Computed values

At the HSE06 on r²SCAN geometries level, an O atom (bonded to 4 In at 2.14 to 2.38 Å) in amorphous 5:1:3 indium-gallium-zinc oxide (quenched structure 5, no defects) (remark: such values missed their lab check; a learned potential made the glass) shows an oxygen-17 quadrupolar coupling C_Q of 1.61 MHz.

At the HSE06 on r²SCAN geometries level, an O atom (bonded to 2 In and 2 Zn; 2.87 Å from the defect) at an O vacancy holding two H (charge +2; as one H on metal and a hydroxyl; the missing O was bonded to 2 In and 2 Zn; nearest metals In at 2.1 Å, Zn at 2.1 Å, Zn at 2.4 Å, In at 2.8 Å and Zn at 3.0 Å) in amorphous In-Zn oxide (In:Zn = 1:2) (remark: such values missed their lab check; a learned potential made the glass) shows an oxygen-17 quadrupolar coupling C_Q of 1.84 MHz.

According to LAK on r²SCAN geometries, an O atom (bonded to 3 In; to 4 In without the defect; 3.82 Å from the defect) at interstitial H (charge +1; as a hydroxyl; nearest metals Zn at 2.6 Å, In at 2.7 Å, In at 3.0 Å, In at 3.0 Å and In at 3.0 Å) in amorphous In-Ga-Zn oxide (In:Ga:Zn = 2:1:1) (remark: such values missed their lab check; a learned potential made the glass; includes a lasting rearrangement of the glass) has an oxygen-17 quadrupolar coupling C_Q of 3.90 MHz.

At the HSE06 on r²SCAN geometries level, an O atom (bonded to 1 In and 2 Ga; 3.89 Å from the defect) at interstitial H (charge -1; as a hydroxyl; nearest metals Ga at 2.5 Å, Ga at 2.6 Å, In at 2.8 Å, In at 3.0 Å and In at 3.1 Å) in amorphous In-Ga oxide (In:Ga = 1:2) (remark: such values missed their lab check; a learned potential made the glass; metals trap two of the electrons, and in HSE06 such forms are almost never as stable as charge +1; includes a lasting rearrangement of the glass) shows an oxygen-17 quadrupolar coupling C_Q of 4.62 MHz.

According to DFT-r2SCAN, an O atom (bonded to 3 In at 2.03 to 2.08 Å) in amorphous In-Ga-Zn oxide (In:Ga:Zn = 2:1:3) (defect-free, quenched sample 4) (remark: such values missed their lab check; a learned potential made the glass) has an oxygen-17 quadrupolar coupling C_Q of 4.64 MHz and a quadrupolar asymmetry of 0.23.

According to LAK on r²SCAN geometries, an O atom (bonded to 3 Ga; 3.68 Å from the defect) at interstitial H (charge -1; as H on metal; nearest metals Ga at 1.5 Å, Ga at 2.6 Å, Ga at 3.4 Å, Ga at 3.4 Å and Ga at 3.5 Å) in Ga$_{2}$O$_{3}$ in the amorphous state (remark: such values missed their lab check; a learned potential made the glass; usually not the lowest form at this charge) has an oxygen-17 quadrupolar coupling C_Q of 4.90 MHz.

According to HSE06 on r²SCAN geometries, an O atom (bonded to 1 In and 3 Zn; 2.81 Å from the defect) at an O vacancy with one H 3.9 Å away (charge -1; as H on metal; the missing O was bonded to 1 In and 3 Zn; the metals nearest to the vacant site are Zn at 1.5 Å, Zn at 1.7 Å, Zn at 1.8 Å, Zn at 2.6 Å and Zn at 2.9 Å) in amorphous oxide of In and Zn in the atomic ratio 1:3 (remark: such values missed their lab check; a learned potential made the glass; metals trap two of the electrons, and in HSE06 such forms are almost never as stable as charge +1) has an oxygen-17 quadrupolar coupling C_Q of -1.44 MHz.

At the LAK on r²SCAN geometries level, an O atom (bonded to 2 In and 2 Zn; 3.53 Å from the defect) at an O vacancy (charge +2; the missing O was bonded to 3 In and 1 Zn; nearest metals Zn at 1.8 Å, In at 2.5 Å, In at 2.7 Å, In at 2.7 Å and Zn at 3.0 Å) in amorphous oxide of In and Zn in the atomic ratio 1:1 (remark: such values missed their lab check; a learned potential made the glass; includes a lasting rearrangement of the glass) shows an oxygen-17 quadrupolar coupling C_Q of 2.89 MHz.

At the DFT-r2SCAN level, an O atom (bonded to 2 In and 2 Ga; 2.99 Å from the defect) at interstitial H (charge +1; as a hydroxyl; nearest metals Ga at 2.5 Å, In at 2.7 Å, In at 2.7 Å, Ga at 2.8 Å and In at 3.1 Å) in amorphous oxide of In and Ga in the atomic ratio 1:1 (remark: such values missed their lab check; a learned potential made the glass; the sign means little, as η is near 1) shows an oxygen-17 quadrupolar coupling C_Q of -2.60 MHz and a quadrupolar asymmetry of 0.98.

According to LAK on r²SCAN geometries, an O atom (bonded to 4 Zn; 2.84 Å from the defect) at an O vacancy holding one H (charge +1; as H on metal; the missing O was bonded to 2 In and 1 Zn; nearest metals Zn at 2.0 Å, In at 2.1 Å, In at 2.5 Å, Zn at 2.8 Å and Zn at 3.2 Å) in amorphous In-Zn oxide (In:Zn = 1:5) (remark: such values missed their lab check; a learned potential made the glass) has an oxygen-17 quadrupolar coupling C_Q of -2.01 MHz.

At the DFT-r2SCAN level, an O atom (bonded to 2 In and 1 Zn; 2.97 Å from the defect) at an O vacancy (charge 0; the missing O was bonded to 2 Ga and 1 Zn; nearest metals Ga at 0.9 Å, Ga at 2.0 Å, Zn at 2.2 Å, Zn at 2.9 Å and Ga at 3.2 Å) in amorphous In-Ga-Zn oxide (In:Ga:Zn = 2:3:1) (remark: such values missed their lab check; a learned potential made the glass; includes a lasting rearrangement of the glass) shows an oxygen-17 quadrupolar coupling C_Q of 5.94 MHz and a quadrupolar asymmetry of 0.43.

According to HSE06 on r²SCAN geometries, an O atom (bonded to 3 Ga and 1 Zn; 2.61 Å from the defect) at an O vacancy (charge 0; the missing O was bonded to 2 Ga and 1 Zn; nearest metals Ga at 1.6 Å, Zn at 1.7 Å, Ga at 2.2 Å, Ga at 2.6 Å and In at 3.3 Å) in amorphous In-Ga-Zn oxide (In:Ga:Zn = 1:4:1) (remark: such values missed their lab check; a learned potential made the glass) has an oxygen-17 quadrupolar coupling C_Q of -2.98 MHz.